Formula & Case & Functional & Remark & Result \\
\hline
Ru (0001), bare & reaction RuO4 → RuO3* + O* at a full inhibitor layer of isopropanol (bound by iPrOH → C3H7O* + ½ H2; 3.8 per nm²), less one molecule per cell,, surface cell area 1.57 nm² & optB88-vdW//r2SCAN+rVV10 & not checked against measurements; its electronic state is in doubt & reaction energy (from the separated reactants to the adsorbed products) -4.88 eV \\
the reaction MoOF2* → MoOF* + F* on Mo(111) & - & r2SCAN+rVV10//rev-vdW-DF2 & this method puts whole depositions too far uphill & reaction energy (each species adsorbed separately) 0.22 eV \\
the reaction SiCl2N(C(CH3)(NCH3))(CH3)* → SiClN(C(CH3)(NCH3))(CH3)* + Cl* on Si-terminated MnP-type RhSi(011) (axes b < a < c) & - & r2SCAN+rVV10//rev-vdW-DF2 & not checked against measurements & reaction energy (each species adsorbed separately) -0.56 eV \\
the reaction Al(N(CH3)2)Cl* → Al(N(CH3)2)* + Cl* on Al-terminated Al3Ti(110) & - & rev-vdW-DF2 & this method puts whole depositions too far uphill & reaction energy (each species adsorbed separately) 0.89 eV \\
CCCCC* dissociation into CCC* and C2* on the Al/Ir-terminated IrAl(110) surface & - & RPBE//rev-vdW-DF2 & not checked against measurements & reaction energy (each species adsorbed separately) -0.07 eV \\
methylated amorphous SiO2 (a model of SiOCH), with 2.8 Si-CH3 and 1.4 OH per nm² & reaction O-[C3H9Si]* + CoCp2 → O-Co(C5H5)* + [C3H9Si]C5H5 (CoCp2 = bis(cyclopentadienyl)cobalt) at a full inhibitor layer of (dimethylamino)trimethylsilane (bound by SiMe3(NMe2) + H* → SiC3H9* + C2H7N; 0.7 per nm²), 1.45 nm² cell & r2SCAN+rVV10 & not checked against measurements; its electronic state is in doubt; one patch of a glass that a learned potential made; the slab may have a lower form & reaction energy (from the separated reactants to the separated products) 1.95 eV \\
the reaction Zn(N(CH3)2)(C2H5)* → Zn(C2H5)* + N(CH3)2* on W(110) & - & optB88-vdW//rev-vdW-DF2 & this method puts whole depositions too far uphill & reaction energy (each species adsorbed separately) -0.46 eV \\
the reaction HN(CH3)2* → N(CH3)2* + H* on Si-terminated C54-TiSi2(111) & - & r2SCAN+rVV10//rev-vdW-DF2 & not checked against measurements & reaction energy (each species adsorbed separately) -0.25 eV \\